First-principles data

monoclinic ZrO₂ in #14, Ag substitutional on Zr, charge -2, spin 1/2, about C1 symmetry, nucleus: Zr with 7 O at 1.99 to 2.28 Å, 3.71 Å from the atom with the most spin; DD-PBE0 on HSE06 geometries; net spin on the atom (in its Voronoi cell) 0.005 electrons
monoclinic HfO₂ in #14, complex formed by a Nb substitutional on Hf and an In substitutional on Hf, charge -1, spin 1/2, about C1 symmetry, nucleus: Hf with 7 O at 2.04 to 2.24 Å, 4.05 Å from the atom with the most spin; hybrid DFT (HSE06); net spin on the atom (in its Voronoi cell) 0.003 electrons; net d spin on the atom (in its PAW sphere) 0.003 electrons
4H-SiC, complex formed by a vanadium substitutional on Si and a F substitutional on C, 4H polytype, charge 0, spin 1, on the hexagonal site of Si and the quasi-cubic site of C, about Cs symmetry, nucleus: V with 1 F at 1.95 Å and 3 C at 1.99 to 2.01 Å, part of the defect and with the most spin; hybrid DFT (HSE06); net spin on the atom (in its Voronoi cell) 1.868 electrons; net s spin on the atom (in its PAW sphere) 0.018 electrons; net p spin on the atom (in its PAW sphere) 0.006 electrons; net d spin on the atom (in its PAW sphere) 1.800 electrons
ordered Hf₀.₅Zr₀.₅O₂ in #7, complex formed by an O vacancy and an Y substitutional on Zr, polar orthorhombic phase, Hf and Zr in alternate (001) planes, charge +2, spin 1/2, on the O site with 1 Hf and 2 Zr at a mean 2.11 Å, about C1 symmetry, nucleus: Hf with 7 O at 2.05 to 2.22 Å, 2.14 Å from the atom with the most spin; hybrid DFT (HSE06); net spin on the atom (in its Voronoi cell) -0.020 electrons; net s spin on the atom (in its PAW sphere) -0.001 electrons; net p spin on the atom (in its PAW sphere) -0.001 electrons; net d spin on the atom (in its PAW sphere) -0.020 electrons
Si, complex formed by Se on a lattice site and Al on a lattice site, charge 0, spin 1/2, about C3v symmetry, nucleus: Si with 3 Si at 2.34 Å and 1 Se at 2.50 Å, with the most spin, mean of 3 alike; r²SCAN on HSE06 geometries (remark: probably depends on the cell's size); net spin on the atom (in its Voronoi cell) 0.122 electrons
β-Si₃N₄ in #176, complex formed by a Ti substitutional on Si and a Si-on-N antisite defect, charge 0, spin 1/2, on the N site with 3 Si at a mean 1.73 Å, about Cs symmetry, nucleus: Si with 3 N at 1.85 to 1.99 Å, part of the defect, 2.64 Å from the atom with the most spin; PBEsol on HSE06 geometries; net spin on the atom (in its Voronoi cell) 0.019 electrons
hexagonal La2O3 in P-3m1, Cr on La's site, charge 0, spin 3/2, about Cs symmetry, nucleus: La with 7 O at 2.37 to 2.77 Å, 3.89 Å from the atom with the most spin, mean of 2 alike; PBEsol on HSE06 geometries; net spin on the atom (in its Voronoi cell) 0.010 electrons
rutile SnO₂, Y substitutional on Sn, charge 0, spin 1/2, about Cs symmetry, nucleus: Y with 6 O at 2.13 to 2.38 Å, part of the defect, 2.38 Å from the atom with the most spin; PBEsol on HSE06 geometries; net spin on the atom (in its Voronoi cell) -0.005 electrons